Formula & System & Functional & Remark & Overall reaction energy per atom removed [eV] \\
\hline
rutile SnO2(110) fluorinated to a coverage of 9.3 F atoms/nm² & reaction Sn* + 4 F* + 2 HNMe2(g) → Sn vacancy + SnF2(NMe2)2(g) + 2 HF(g) at a top Sn atom (originally bonded to 5 O and 1 F), surface unit cell of 1.29 nm² & RPBE//r²SCAN+rVV10 & r2SCAN+rVV10 missed its lab check on which materials etch; sensitive to the slab's thickness & 3.69 \\